Simulation summary

* C, nanosheet: r²SCAN (remark: without LO-TO splitting) ω_max(Γ) 1603 cm⁻¹
* Co2GeNi2Si3 (No. 6): MACE-MPA-0 (machine-learned potential) (remark: without LO-TO splitting) ω_max(Γ) 364 cm⁻¹
* HfO4Ti (No. 115): PBEsol (remark: without LO-TO splitting) ω_max(Γ) 701 cm⁻¹
* Al2AsSb (P3m1), -3% biaxial strain in the (0001) plane: PET-OMat-S (machine-learned potential) (remark: without LO-TO splitting) ω_max(Γ) 355 cm⁻¹